Simulation summary

PBEsol gives the band of the Si-Si stretch of SiH2 bonded to two Si (mixed with the motion of the slab's own bonds; the higher in wavenumber of 2 such; one mode per cell) at the reacting site before the step SiH2* → Si* + H2(g) (bridging the two atoms of one dimer (Si and Si)) on slab of Si(001) with an otherwise unterminated 2×1 surface (2.4 nm² cell) (remark: not checked against measurements; rough, from few k-points) an infrared intensity (per cell, summed over both in-plane directions) of 3.8 km/mol. LAK on r2SCAN geometries gives an In atom (bonded to 6 O; 2.83 Å from the defect) at interstitial H (charge -1; as a hydroxyl; nearest metals Ga at 2.4 Å, Zn at 2.6 Å, In at 2.8 Å, Ga at 3.1 Å and Zn at 3.3 Å) in InGaZnO4 in the amorphous phase (remark: such values missed their lab check, which had only other elements; a learned potential made the glass; metals trap two of the electrons, and in HSE06 such forms are almost never as stable as charge +1; includes a lasting rearrangement of the glass) a quadrupole coupling C_Q of ¹¹⁵In of -289 MHz. PBEsol gives substitutional Sb (Sb_Ta) in body-centered cubic tantalum metal (remark: this method missed its lab check) an isotropic principal value of the elastic dipole (positive if it expands the crystal) of 3.6 eV. r2SCAN predicts that an In atom (neighbours O at 2.10, 2.17, 2.24, 2.24, 2.25 and 2.40 Å; nearest metal Ga at 3.06 Å; 4.6 Å from the defect) at an O vacancy (charge +1; the missing O was bonded to 3 In and 1 Ga; nearest metals Ga at 1.8 Å, In at 2.3 Å, In at 2.6 Å, In at 2.7 Å and In at 3.7 Å) in amorphous In-Ga-Zn-O (In:Ga:Zn = 3:2:1) (remark: not checked against measurements; a learned potential made the glass; this method's Ga and In couplings were 30 to 70% too small in two measured radicals; the isotropic part lacks core polarization; this form is never the stable one in HSE06) has an isotropic ¹¹⁵In hyperfine coupling of 102 MHz, a principal ¹¹⁵In hyperfine value (smallest in size) of 101 MHz, a principal ¹¹⁵In hyperfine value (middle in size) of 101 MHz and a principal ¹¹⁵In hyperfine value (largest in size) of 106 MHz.